First-principles data

Task: estimate the DFT-PBEsol result for Cu$_{3}$AsS$_{4}$ (P$\bar{4}$3m) (+2% uniaxial strain along [110], other dimensions held).
Answer: near-Fermi-level density of states (DOS, window half-width ≈ 0.2 eV) 0.343 states/eV per atom, ΔE vs. the undeformed cell 2.714 meV per atom and σ$_{uniaxial}$ (tensile > 0) 2.418 GPa

Q: What does DFT-r2SCAN give for CaAu$_{2}$In (Fm$\bar{3}$m)?
A: The near-Fermi-level density of states (DOS, window half-width ≈ 0.2 eV) is 0.364 states/eV per atom, the average Fermi velocity is 10.14 10⁵ m/s, the G$_{VRH}$ is 17.43 GPa, the Hill-averaged Young's modulus is 48.37 GPa, the second-order elastic constant C$_{11}$ is 89.74 GPa and the second-order elastic constant C$_{12}$ is 62.64 GPa.